Calculated properties

AuScS2 (space group R-3m) / r2SCAN with spin-orbit coupling / share of Rashba's pattern in the conduction edge's spins in r2SCAN: 0.00 % / valley splitting of the valence edge in r2SCAN: 0.000 meV
Sb2S3 (space group Pnma) / r2SCAN with spin-orbit coupling / share of Rashba's pattern in the conduction edge's spins in r2SCAN: 0.00 % / valley splitting of the valence edge in r2SCAN: 0.000 meV